When an isolated Cu adatom on Ru(0001) with 25% Mn in the top layer is calculated with r2SCAN+rVV10 (remark: this method missed its lab check on metal adatoms; the added element's arrangement is assumed), the adatom binding energy relative to the free atom (negative = bound) is -3.669 eV.
When an isolated Ru adatom on a pseudomorphic Ni monolayer on Cu(100) is calculated with RPBE (remark: the same calculation in r2SCAN+rVV10 missed its lab check on metal adatoms; the adatom is metastable, as it's lower once it enters or rearranges the surface; the added element's arrangement is assumed), the adatom binding energy relative to the free atom (negative = bound) is -4.958 eV.
We ran r2SCAN+rVV10 on an isolated Ru adatom on a pseudomorphic W monolayer on Ta(110) (remark: this method missed its lab check on metal adatoms; the added element's arrangement is assumed) and found that its adatom binding energy relative to the free atom (negative = bound) is -6.450 eV.
We ran RPBE on a single Pt adatom on Mo(110) (remark: the same calculation in r2SCAN+rVV10 missed its lab check on metal adatoms) and found that its adatom binding energy relative to the free atom (negative = bound) is -5.699 eV.